Simulation summary

When NbCu2 (Immm) is calculated with r2SCAN, the density of states within about 0.4 eV of the Fermi energy is 0.480 states/eV per atom.

When Ti3HfC2Si2 (Pm) is calculated with rev-vdW-DF2, the density of states within about 0.4 eV of the Fermi energy is 0.456 states/eV per atom.